DFT results

We ran HSE06 (relaxed in HSE06) on chlorine substituting for oxygen in amorphous indium zinc oxide with In:Zn = 2:1 (remark: a learned potential made the glass; not checked against measurements; the sites that gave a value needn't be typical; some of the neutral vacancies are shallow in r2SCAN, and may ionise in a larger cell) and found that its standard deviation over sites of the Fermi level, counted upwards from the conduction band minimum, at which the ion takes two electrons and parts into a neutral O vacancy and a distant ion (charge +1) is 0.16 eV. When Y migration by the vacancy mechanism in NbC (Fm-3m) (on Nb's site, paired with a vacancy of Nb) is calculated with DFT (r2SCAN) (remark: not checked against measurements), the Eb(solute–vacancy), with Eb > 0 for attraction is -0.04 eV. We ran r2SCAN ΔSCF on HSE06 geometries on an added F atom (bonded to 1 Ga at 1.79 Å; 0.5 Å into the amorphous Al2O3 from the interface) at a Ga dangling bond (backed by two As and one O) with added F (charge 0; 0.1 Å into the In0.5Ga0.5As from the interface) in a stack of Al2O3 on cation-terminated In0.5Ga0.5As(001) (remark: atoms' shifts narrowly missed their lab check; one small model of the interface; the alloy is an ordered stand-in) and found that its F 1s BE referenced to the In0.5Ga0.5As VBM (calibrated to a single experimental peak) is 683.49 eV. When AlCl3* → AlCl2* + Cl* over Al/Ni-terminated NiAl(110) carrying 2.4 dmap/nm² (1.64 nm² cell, dmap: 1-dimethylamino-2-propoxide) is calculated with harmonic transition-state theory on r2SCAN+rVV10//rev-vdW-DF2 (remark: the same calculation in rev-vdW-DF2 missed its lab check on clean surfaces' barriers; the layer has a lower arrangement that the search missed; the saddle has no imaginary mode on a rigid slab; the layer rearranges into a higher form than its reference, and a lower one may exist; any barrier to entering the layer is left out; may be too fast, as any rise to the separated fragments isn't counted), the log10 of the reactive uptake coefficient at 300 °C, excluding site blocking by the layer is 0.0. We ran optB86b-vdW on a stack of α-In2Se3 (fourfold side down), α-In2Se3 (fourfold side up) and α-In2Se3 (fourfold side down) (bottom to top) in AbBcA BcAaB AbBcA stacking (sites lettered from the bottom, anions in capitals) (remark: not checked against measurements; sensitive to the choice of valence shells) and found that its interlayer binding energy per van der Waals gap is 19.60 meV/Å². We ran ωB97X-D3(BJ) on gaseous Ti(SiH3)(NMe2)3 (name: tris(dimethylamido)(silyl)titanium) and found that its zero-point energy correction is 7.400 eV. We ran LAK on r2SCAN geometries on an O atom (bonded to 1 In and 3 Zn; 3.19 Å from the defect) at interstitial H (charge +1; as a hydroxyl; nearest metals Zn at 2.2 Å, Zn at 2.4 Å, Zn at 2.4 Å, Zn at 2.5 Å and Zn at 3.2 Å) in amorphous In-Ga-Zn oxide (In:Ga:Zn = 2:1:3) (remark: such values missed their lab check; a learned potential made the glass; includes a lasting rearrangement of the glass) and found that its C_Q (e²qQ/h) of ¹⁷O is -1.87 MHz. We ran RPBE-D3//r2SCAN+rVV10 on dicobalt hexacarbonyl tert-butylacetylene adsorbed on GaN(0001), with NH2 on three in four of the top Ga atoms and NH3 on the rest (coverage 0.95 per nm², intact) (remark: not checked against measurements; the slab has an unscreened polarization field) and found that its adsorption energy (negative if bound) is -0.85 eV. When the reaction O-H* + Hf(NEtMe)4 → O-Hf(NEtMe)3* + HNEtMe (first ligand exchange) on hydroxylated monoclinic HfO2(-111), with 2.3 terminal OH, 2.3 bridging OH and 2.3 H2O per nm² (1.31 nm² cell) is calculated with HSE06-D3(BJ)//r2SCAN+rVV10 (remark: r2SCAN+rVV10 missed its lab check on barriers), the saddle-point energy relative to the reactant asymptote is -1.57 eV and the reverse activation energy relative to the adsorbed products is 0.22 eV. When interstitial Sb in amorphous Ti38B25N37 (relaxed from the largest voids, mean over sites) is calculated with RPBE on r2SCAN geometries (remark: the same calculation in r2SCAN missed its lab check; a learned potential made the glass; some hops don't start from their lowest state; single hops understate the barrier to diffusion), the lowest single-hop migration barrier is 1.45 eV and the solution energy at the saddle point of the lowest-barrier hop, relative to bulk Sb is 3.71 eV. When the reaction Rh(cod)(Cp)* + O* → Rh(cyclo[CCH2CH2CHCHCH2CH2CH])(Cp)* + OH* on Rh(211) precovered with 7.9 O per nm² (1.78 nm² cell, cod: 1,5-cyclooctadiene) is calculated with rev-vdW-DF2 (remark: this method missed its lab check on clean surfaces' barriers; the surface itself rearranges; the layer rearranges into a higher form than its reference, and a lower one may exist; an adsorbate's ring lies on the surface, and has nearly left its metal; the barrier may be too high, as the path starts above the reactants' lowest state), the Ea relative to separately adsorbed reactants is 1.49 eV. When Ge on Al's site in rhombohedral LaAlO3 (R-3c) is calculated with DFT (r2SCAN), the number of unpaired electrons (q = +1) is 0.0 and the number of unpaired electrons (q = 0) is 1. We ran r2SCAN+rVV10//rev-vdW-DF2 on an adlayer of CH3CH(CH2)CH3 on Al/Cu-terminated η2-CuAl(001) (axes b < c < a) (1.23 nm² cell) (remark: not checked against measurements; the surface itself rearranges; a forced packing, past saturation) and found that its E_form per adsorbate (mean, 6.5 nm⁻², reference states CH4(g), H2(g)) is 3.28 eV. We ran DFT (r2SCAN) on InAlP2, P-4m2 phase, with 6.25% of P replaced by S (1.4 × 10^21 cm^-3) (ordered alloy, periodic array of neutral dopants, at the undoped r2SCAN lattice, no spin-orbit coupling) (remark: not checked against measurements) and found that its Fermi energy measured from the bottom of the conduction band for rigid filling of the undoped host bands with as many electrons is 0.377 eV and its N(EF) of the undoped host with rigid bands filled to the same electron concentration is 7.2e+21 per eV per cm³. We ran DFT (r2SCAN) on a Ga atom (with a share of the trapped electrons; neighbours O at 1.84, 1.91 and 2.04 Å; nearest metal Zn at 2.41 Å; 4.08 Å from the defect) at interstitial H (charge -1; as a hydroxyl; nearest metals Zn at 2.2 Å, Ga at 2.5 Å, Zn at 2.5 Å, Zn at 2.7 Å and Ga at 3.0 Å) in amorphous Ga-Zn-O with Ga:Zn = 1:1 (remark: a learned potential made the glass; metals trap two of the electrons) and found that its s-electron gain inside the atomic sphere vs. the same atom with no defect is 0.13. When an O atom (bonded to 2 In and 1 Zn; to 2 In, 1 Ga and 1 Zn without the defect; 3.72 Å from the defect) at an O vacancy (charge +2; the missing O was bonded to 2 In, 1 Ga and 1 Zn; nearest metals Ga at 2.0 Å, In at 2.1 Å, Zn at 2.2 Å, In at 2.2 Å and In at 3.4 Å) in a-InGaZnO (In:Ga:Zn = 3:2:1) is calculated with DFT (r2SCAN) (remark: not checked against measurements; a learned potential made the glass; without the cell's charged background, about 0.2 eV higher per unit of positive charge; with the core hole its sign may differ), the O 1s XPS binding energy shift (initial-state approximation) referenced to the mean of all O sites in the defect-free film is -0.57 eV and the initial-state O 1s core-level binding energy shift relative to the same atom in the defect-free structure is -0.33 eV. We ran TASK on an O vacancy near the amorphous SiO2/β-Ga2O3(010) interface (5.8 Å into the amorphous SiO2 from interface 1, at a site bonded to 2 Si) (remark: one site in one model; includes a wider rearrangement of the stack; not converged with the cell's size; the same calculation in HSE06 missed its lab check) and found that its disproportionation energy U_eff for 2 D^q → D^(q+1) + D^(q−1), q = +1 is -1.04 eV. When Os on Al's site in wurtzite AlN (P63mc) (charge 0, spin 1/2, about Cs symmetry, nucleus: Al with 4 N at 1.85 to 1.89 Å, 3.26 Å from the atom with the most spin, mean of 2 alike) is calculated with r2SCAN on HSE06 geometries (remark: the isotropic part lacks core polarization), the a_iso(²⁷Al) is 32.2 MHz and the ²⁷Al dipolar hyperfine coupling b (A∥ = a_iso + 2b) is 2.24 MHz. When the Li_{Ga}-N_{O} associate in β-gallium oxide (C2/m, monoclinic) (charge +1, spin 1, on the Ga site with 4 O at a mean 1.84 Å and the O site with 3 Ga at a mean 1.91 Å, about C1 symmetry, nucleus: O with 3 Ga at 1.84 to 1.92 Å, 2.61 Å from the atom with the most spin) is calculated with hybrid DFT (HSE06), the smallest-magnitude principal value of the ¹⁷O hyperfine tensor is -5.56 MHz, the ¹⁷O principal hyperfine coupling constant (middle by magnitude) is -5.93 MHz, the largest-magnitude principal value of the ¹⁷O hyperfine tensor is -12.6 MHz and the core-polarization contribution to the ¹⁷O isotropic hyperfine coupling constant is 1.61 MHz. When Nb on Zn's site in ZnTe (F-43m) is calculated with hybrid DFT (HSE06), the ZPL energy for hole capture by the 0 charge state is 1.40 eV, the relaxation energy for hole capture in charge state 0 is 0.28 eV, the ⟨ħω⟩ (h⁺ capture, initial q = 0) is 16 meV, the lower bound on the Huang–Rhys factor S for hole capture in charge state 0 is 18.1, the ΔEb (classical, nonradiative hole capture, q = 0) is 1.10 eV and the vertical emission energy for radiative hole capture by the 0 state is 1.12 eV. We ran PBEsol on r2SCAN geometries on vacancy-mediated La diffusion in W (tungsten) (Im-3m, cubic) (on W's site, paired with a vacancy of W) (remark: not checked against measurements; may not be converged with the cell's size) and found that its Eb(solute–vacancy), with Eb > 0 for attraction is 1.40 eV. When a Pb_{Al} center in ordered AlSb0.125As0.875 (F-43m, cubic) (an ordered alloy, on the 16e site with 4 As neighbours at a mean 2.48 Å) is calculated with hybrid DFT (HSE06) (remark: a charge may not be stable; this method missed its lab check), the lowest stable charge state is -1 e. When a free-standing (0001) slab, 0.52 nm thick, of Pd2Al3 (P-3m1, trigonal) (5 atomic layers, both faces Al-terminated and cut 1.02 Å above the next Pd layer) is calculated with DFT (r2SCAN) (remark: not checked against measurements), the energy ΔE above the bulk crystalline phase (T = 0 K) is 0.590 eV per atom and the excess energy per unit nominal surface area at 0 K is 1.53 J m⁻². We ran DFT (r2SCAN) on interstitial O near the SiO2/Si0.75Ge0.25(110) interface, with Si0.75Ge0.25 strained to match Si (3.3 Å into the amorphous SiO2 from interface 1, bonded to 2 Si at charge 0, bonded to 2 Si at charge -2) (remark: one site in one model; one charge is only metastable; its rebonding leaves an atom further out short of a bond; not converged with the cell's size; the same calculation in HSE06 missed its lab check) and found that its energy of the -1/-2 transition level relative to the valence-band edge of Si0.75Ge0.25 is 0.74 eV. We ran ωB97M-V//r2SCAN+rVV10 on the reaction O-H* + Ti(NMe2)4 → O-Ti(NMe2)3* + HNMe2 (first ligand exchange) on GaAs(110) surface terminated by one OH per top-layer Ga and one H per top-layer As (1.35 nm² cell) (remark: r2SCAN+rVV10 missed its lab check on barriers; the path ends above the lowest product, and the step's own rise may be far lower) and found that its overall energy barrier including desorption (largest rise from any state to a later one) is 0.37 eV. We ran DFT (r2SCAN) on antipolar orthorhombic (Pbca) Hf0.5Zr0.5O2 with C on 1.56% of the anion sites and compensating vacancies on 1.56% of the O sites (stress-free, one quasi-random Hf16Zr16CO62 cell) (remark: not checked against measurements) and found that its minimum pseudocubic lattice parameter is 5.033 Å, its intermediate pseudocubic lattice parameter is 5.102 Å and its largest pseudocubic lattice parameter is 5.251 Å. When a Cl_{i} center in alpha-calcium fluoride is calculated with DFT (r2SCAN) (remark: the guest may have taken a host atom's site), the chlorine Bader net charge at a total defect charge of +3 is 1.25 e. We ran DFT (LDA) on perovskite BaTiO3:Nd,Al (3 Nd_Ba + 3 Al_Ti per 8 f.u.) (one quasi-random cell, stress-free, space group P1, pseudocubic axes a ≤ b ≤ c) (remark: the same calculation in PBEsol on the r2SCAN+rVV10 structure missed its lab check) and found that its a-axis high-frequency permittivity ε∞ is 5.66, its relative permittivity at optical frequencies for E ∥ b is 5.75 and its cc component of the high-frequency dielectric tensor ε∞ is 5.77. When the protolytic elimination of CH4 from BI2CH3 + HI to form BI3 in the gas phase is calculated with transition-state theory with Eckart tunneling on ωB97M-V//ωB97X-D3(BJ) (remark: this method missed its lab check on rates), the decadic logarithm of the fraction of reactive collisions in the infinite-pressure limit at 100 °C is -21.5, the decadic logarithm of the fraction of reactive collisions in the infinite-pressure limit at 200 °C is -18.0, the decadic logarithm of the fraction of reactive collisions in the infinite-pressure limit at 300 °C is -15.6 and the decadic logarithm of the fraction of reactive collisions in the infinite-pressure limit at 400 °C is -14.0. When an isolated Ar atom on unsupported monolayer WSe2 (1H phase) with one upper-surface Se vacancy (at the transition state for passing through) is calculated with r2SCAN+rVV10 (remark: bonds of the sheet break open; new bonds form within the sheet), the height h relative to the sheet's mid-plane (positive above) is -1.11 Å, the lateral offset from the center of the defect is 1.35 Å, the Bader charge on Ar is -0.08 e, the minimum Ar(guest)–W(sheet) distance is 2.47 Å, the pore expansion ⟨Δr∥⟩ (mean in-plane displacement of the nearest atoms, positive away from the guest) is 1.62 Å and the largest atomic shift in the 2D host lattice is 1.64 Å. When the band of the Ge-Si stretch of Si bonded to three C and Ge (one mode per cell) at the reacting site after the step Ge-H* + SiMe3(NMe2) → Ge-SiMe3* + HNMe2 on H/Ge(100)-(2×1) at 1 ML coverage (one H on each dimerized Ge) (1.3 nm² cell) is calculated with r2SCAN+rVV10 (remark: not checked against measurements; the product may have lower forms), the IR intensity per cell from the dynamic dipole normal to the surface is 2.8 km/mol. We ran PBEsol ΔSCF on HSE06 geometries on an O atom (bonded to 2 Al at 1.80 to 1.97 Å, 1 Ga at 1.89 Å and 1 Zn at 2.19 Å; 4.6 Å from the defect's centre; 0.4 Å into the amorphous Al2O3 from the interface) at an O vacancy (charge +2; 1.4 Å into the amorphous InGaZn4O7 from the interface) in a stack of a-Al2O3 on a-InGaZn4O7 (remark: atoms' shifts narrowly missed their lab check; one small model of the interface) and found that its O 1s binding energy shift relative to the average inside the defect-free amorphous Al2O3 is 1.30 eV, its ΔE_init(O 1s) relative to the mean binding energy inside defect-free a-Al2O3 is 1.83 eV and its final-state relaxation component of the oxygen 1s photoemission shift from the average line inside the amorphous Al2O3 before the defect is introduced is -0.53 eV.